Simulation summary

[r²SCAN] InP (space group F-43m), under a constant hydrostatic pressure of 8 GPa, in tension along [100], other stresses relaxed, stress and strain counted from the hydrostatic state: transverse strain (along [010], at 15% tensile strain) = -5.2 %, transverse strain (along [010], at 17.5% tensile strain) = -5.9 %
[r²SCAN] nickel monoaluminide (space group Pm-3m), [211] tensile deformation with full transverse and shear relaxation: transverse strain (along [01-1], at 15% tensile strain) = -7.8 %, transverse strain (along [01-1], at 17.5% tensile strain) = -9.1 %, transverse strain (along [01-1], at 18.1% tensile strain) = -9.5 %, transverse strain (along [01-1], at 18.8% tensile strain) = -9.9 %, transverse strain (along [01-1], at 20% tensile strain) = -10.7 %, transverse strain (along [01-1], at 21.3% tensile strain) = -11.6 %
[r²SCAN] iridium (space group Fm-3m), [210] tensile deformation with full transverse and shear relaxation: transverse strain (perpendicular to the load and to [001], at 1% tensile strain) = -0.2 %, transverse strain (perpendicular to the load and to [001], at 2.5% tensile strain) = -0.4 %, transverse strain (perpendicular to the load and to [001], at 5% tensile strain) = -0.8 %, transverse strain (perpendicular to the load and to [001], at 7.5% tensile strain) = -1.1 %
[r²SCAN] tantalum nitride (space group Fm-3m), [100] tensile deformation with full transverse and shear relaxation (remark: in r2SCAN the structure is unstable, or nearly so, even before it's strained): transverse strain (along [010], at 1% tensile strain) = -0.2 %, transverse strain (along [010], at 2.5% tensile strain) = -0.4 %, transverse strain (along [010], at 5% tensile strain) = -0.9 %, transverse strain (along [010], at 7.5% tensile strain) = -1.4 %, transverse strain (along [010], at 10% tensile strain) = -1.8 %, transverse strain (along [010], at 11.6% tensile strain) = -2.1 %
[r²SCAN] AlN (space group P63mc), wurtzite structure, in compression along [2-1-10], other stresses relaxed (remark: past the first instability in r2SCAN): transverse strain (perpendicular to the load and to [0001], at 16% compressive strain) = 3.8 %, transverse strain (perpendicular to the load and to [0001], at 18% compressive strain) = 4.4 %, transverse strain (perpendicular to the load and to [0001], at 20% compressive strain) = 4.5 %, transverse strain (perpendicular to the load and to [0001], at 22% compressive strain) = 4.9 %, transverse strain (perpendicular to the load and to [0001], at 24% compressive strain) = 5.2 %, transverse strain (perpendicular to the load and to [0001], at 26% compressive strain) = 5.5 %
[r²SCAN] gallium arsenide (space group F-43m), ordered alloy with beryllium at a site fraction x = 1/8 on the gallium sublattice, F-43m Ga7BeAs8 cell, zero net charge, [111] tensile loading, transverse and shear stresses relaxed: transverse strain (along [1-10], at 13.1% tensile strain) = -1.9 %, transverse strain (along [1-10], at 13.7% tensile strain) = -1.9 %, transverse strain (along [1-10], at 15% tensile strain) = -1.9 %, transverse strain (along [1-10], at 17.5% tensile strain) = -1.9 %
[r²SCAN] lithium tantalate (space group R3c), LiNbO3 prototype, [10-10] compression, all other stresses zero: transverse strain (perpendicular to the load and to [-12-10], at 0.8% compressive strain) = 0.2 %, transverse strain (perpendicular to the load and to [-12-10], at 2% compressive strain) = 0.6 %, transverse strain (perpendicular to the load and to [-12-10], at 4% compressive strain) = 1.1 %, transverse strain (perpendicular to the load and to [-12-10], at 6% compressive strain) = 1.8 %, transverse strain (perpendicular to the load and to [-12-10], at 8% compressive strain) = 2.5 %, transverse strain (perpendicular to the load and to [-12-10], at 10% compressive strain) = 3.2 %
[r²SCAN] gallium nitride (space group P6_3mc), ordered alloy with iron at a site fraction x = 1/8 on the gallium sublattice, WZ structure, P3m1 Ga7FeN8 cell, charge state q = 0, tension ∥ [0001], other σij = 0: transverse strain (perpendicular to the load and to [2-1-10], at 1% tensile strain) = -0.2 %, transverse strain (perpendicular to the load and to [2-1-10], at 2.5% tensile strain) = -0.5 %, transverse strain (perpendicular to the load and to [2-1-10], at 5% tensile strain) = -0.9 %, transverse strain (perpendicular to the load and to [2-1-10], at 7.5% tensile strain) = -1.2 %, transverse strain (perpendicular to the load and to [2-1-10], at 10% tensile strain) = -1.5 %, transverse strain (perpendicular to the load and to [2-1-10], at 12.5% tensile strain) = -1.6 %
[r²SCAN] titanium nitride (space group Fm-3m), [110] tensile deformation with full transverse and shear relaxation (remark: past the first instability in r2SCAN): transverse strain (along [001], at 15% tensile strain) = -2.8 %, transverse strain (along [001], at 17.5% tensile strain) = -3.4 %, transverse strain (along [001], at 20% tensile strain) = -3.8 %, transverse strain (along [001], at 22.5% tensile strain) = -4.3 %, transverse strain (along [001], at 25% tensile strain) = -4.8 %, transverse strain (along [001], at 27.5% tensile strain) = -5.1 %
[r²SCAN] tungsten (space group Im-3m), [111] compression with full transverse and shear relaxation (remark: past the first instability in r2SCAN): transverse strain (perpendicular to the load and to [1-10], at 18% compressive strain) = 5.6 %, transverse strain (perpendicular to the load and to [1-10], at 20% compressive strain) = 6.5 %, transverse strain (perpendicular to the load and to [1-10], at 22% compressive strain) = 7.8 %, transverse strain (perpendicular to the load and to [1-10], at 24% compressive strain) = 8.7 %, transverse strain (perpendicular to the load and to [1-10], at 26% compressive strain) = 9.7 %, transverse strain (perpendicular to the load and to [1-10], at 28% compressive strain) = 10.9 %
[GGA-PBEsol] cobalt (space group P6_3/mmc), [10-10] compression with full transverse and shear relaxation: transverse strain (along [-12-10], at 9% compressive strain) = 8.1 %, transverse strain (along [-12-10], at 9.2% compressive strain) = 8.7 %, transverse strain (along [-12-10], at 9.5% compressive strain) = 9.4 %, transverse strain (along [-12-10], at 10% compressive strain) = 13.1 %
[r²SCAN] ruthenium (space group P6_3/mmc), [0001] compression with full transverse and shear relaxation: transverse strain (along [2-1-10], at 0.8% compressive strain) = 0.2 %, transverse strain (along [2-1-10], at 2% compressive strain) = 0.5 %, transverse strain (along [2-1-10], at 4% compressive strain) = 1.1 %, transverse strain (along [2-1-10], at 6% compressive strain) = 1.8 %, transverse strain (along [2-1-10], at 8% compressive strain) = 2.7 %, transverse strain (along [2-1-10], at 10% compressive strain) = 3.8 %
[r²SCAN] silicon (space group Fd-3m), ordered alloy with antimony at a site fraction x = 1/16 on the silicon sublattice, F-43m Si15Sb cell, zero net charge, [111] tensile loading, transverse and shear stresses relaxed: transverse strain (along [1-10], at 1% tensile strain) = -0.2 %, transverse strain (along [1-10], at 2.5% tensile strain) = -0.6 %, transverse strain (along [1-10], at 5% tensile strain) = -1.1 %, transverse strain (along [1-10], at 7.5% tensile strain) = -1.4 %, transverse strain (along [1-10], at 10% tensile strain) = -1.6 %, transverse strain (along [1-10], at 12.5% tensile strain) = -1.8 %
[r²SCAN] aluminum (space group Fm-3m), [221] tensile deformation with full transverse and shear relaxation: transverse strain (perpendicular to the load and to [1-10], at 1% tensile strain) = -0.3 %, transverse strain (perpendicular to the load and to [1-10], at 2.5% tensile strain) = -0.8 %, transverse strain (perpendicular to the load and to [1-10], at 5% tensile strain) = -1.5 %, transverse strain (perpendicular to the load and to [1-10], at 7.5% tensile strain) = -2.2 %, transverse strain (perpendicular to the load and to [1-10], at 10% tensile strain) = -3.2 %, transverse strain (perpendicular to the load and to [1-10], at 12.5% tensile strain) = -4.4 %
[r²SCAN] molybdenum (space group Im-3m), relaxed [100] tensile loading at a fixed hydrostatic pressure of 8 GPa, with the pressurized crystal as the stress and strain reference: transverse strain (along [010], at 1% tensile strain) = -0.3 %, transverse strain (along [010], at 2.5% tensile strain) = -0.6 %, transverse strain (along [010], at 5% tensile strain) = -1.2 %, transverse strain (along [010], at 7.5% tensile strain) = -1.9 %, transverse strain (along [010], at 10% tensile strain) = -2.5 %, transverse strain (along [010], at 12.5% tensile strain) = -3.3 %
[r²SCAN] cobalt disilicide (space group Fm-3m), CaF2-type, tensile loading along [111] at a fixed hydrostatic tensile stress of 2 GPa, remaining stresses relaxed, σ and ε referenced to the hydrostatic state (remark: the structure may change to another form before the highest stress): transverse strain (along [1-10], at 22.5% tensile strain) = -4.9 %
[r²SCAN] tantalum (space group Im-3m), [110] tensile deformation with full transverse and shear relaxation (remark: past the first instability in r2SCAN): transverse strain (along [001], at 25% tensile strain) = -7.3 %, transverse strain (along [001], at 27.5% tensile strain) = -7.5 %, transverse strain (along [001], at 30% tensile strain) = -7.6 %, transverse strain (along [001], at 32.5% tensile strain) = -7.9 %, transverse strain (along [001], at 35% tensile strain) = -8.1 %, transverse strain (along [001], at 37.5% tensile strain) = -8.3 %
[r²SCAN] TiSi2 (space group Fddd), C54 structure, axes b < a < c, in compression along [010], other stresses relaxed: transverse strain (perpendicular to the load and to [100], at 0.8% compressive strain) = 0.1 %, transverse strain (perpendicular to the load and to [100], at 2% compressive strain) = 0.4 %, transverse strain (perpendicular to the load and to [100], at 4% compressive strain) = 0.8 %, transverse strain (perpendicular to the load and to [100], at 6% compressive strain) = 1.2 %, transverse strain (perpendicular to the load and to [100], at 8% compressive strain) = 1.7 %, transverse strain (perpendicular to the load and to [100], at 10% compressive strain) = 2.3 %
[r²SCAN] BaTiO3 (space group P4mm), tetragonal perovskite structure, in tension along [110], other stresses relaxed (remark: in r2SCAN the structure is unstable, or nearly so, even before it's strained): transverse strain (along [001], at 1% tensile strain) = -0.7 %, transverse strain (along [001], at 2.5% tensile strain) = -1.5 %, transverse strain (along [001], at 5% tensile strain) = -2.9 %, transverse strain (along [001], at 7.5% tensile strain) = -3.8 %, transverse strain (along [001], at 10% tensile strain) = -4.8 %, transverse strain (along [001], at 12.5% tensile strain) = -5.6 %
[r²SCAN] LiNbO3 (space group R3c), LiNbO3-type structure, in compression along [0001], other stresses relaxed (remark: past the first instability in r2SCAN): transverse strain (along [2-1-10], at 27% compressive strain) = 5.3 %, transverse strain (along [2-1-10], at 28% compressive strain) = 5.2 %, transverse strain (along [2-1-10], at 28.5% compressive strain) = 5.2 %, transverse strain (along [2-1-10], at 29% compressive strain) = 5.2 %, transverse strain (along [2-1-10], at 29.5% compressive strain) = 5.1 %, transverse strain (along [2-1-10], at 30% compressive strain) = 5.1 %
[r²SCAN] Cu (space group Fm-3m), under a constant hydrostatic pressure of 4 GPa, in tension along [100], other stresses relaxed, stress and strain counted from the hydrostatic state (remark: past the first instability in r2SCAN): transverse strain (perpendicular to the load and to [010], at 40% tensile strain) = -6.8 %, transverse strain (perpendicular to the load and to [010], at 42.5% tensile strain) = -6.9 %, transverse strain (perpendicular to the load and to [010], at 45% tensile strain) = -7.0 %
[r²SCAN] tungsten disilicide (space group I4/mmm), structure type C11b, tensile axis [100], superposed hydrostatic tension held at 2 GPa, other stresses relaxed, hydrostatic state taken as zero stress and strain: transverse strain (perpendicular to the load and to [010], at 1% tensile strain) = -0.1 %, transverse strain (perpendicular to the load and to [010], at 2.5% tensile strain) = -0.3 %, transverse strain (perpendicular to the load and to [010], at 5% tensile strain) = -0.6 %, transverse strain (perpendicular to the load and to [010], at 7.5% tensile strain) = -0.9 %, transverse strain (perpendicular to the load and to [010], at 10% tensile strain) = -1.0 %, transverse strain (perpendicular to the load and to [010], at 12.5% tensile strain) = -1.2 %
[r²SCAN] magnesium oxide (space group Fm-3m), [111] tensile deformation with full transverse and shear relaxation (remark: past the first instability in r2SCAN): transverse strain (perpendicular to the load and to [1-10], at 17.5% tensile strain) = -0.6 %, transverse strain (perpendicular to the load and to [1-10], at 20% tensile strain) = -0.4 %, transverse strain (perpendicular to the load and to [1-10], at 22.5% tensile strain) = -0.1 %, transverse strain (perpendicular to the load and to [1-10], at 25% tensile strain) = 0.1 %, transverse strain (perpendicular to the load and to [1-10], at 27.5% tensile strain) = 0.4 %, transverse strain (perpendicular to the load and to [1-10], at 30% tensile strain) = 0.8 %
[r²SCAN] BN (space group F-43m), in tension along [110], other stresses relaxed: transverse strain (along [001], at 1% tensile strain) = -0.2 %, transverse strain (along [001], at 2.5% tensile strain) = -0.5 %, transverse strain (along [001], at 5% tensile strain) = -1.0 %, transverse strain (along [001], at 7.5% tensile strain) = -1.5 %, transverse strain (along [001], at 10% tensile strain) = -2.0 %, transverse strain (along [001], at 12.5% tensile strain) = -2.4 %